compound  space group  case  method  remark  near-Fermi-level density of states (DOS, window half-width ≈ 0.2 eV) [states/eV per atom]
hafnium zirconium nitride (HfZr5N5)  C2/m  (100)-oriented surface, film 9.6 angstroms in thickness  PBEsol  doubtful  0.560